DFT results

Compound  Space group  System  Method  Lowest optical phonon at the zone centre (negative if imaginary) [cm⁻¹]
ScAlN2  P3m1  at 10 GPa  r²SCAN  54.16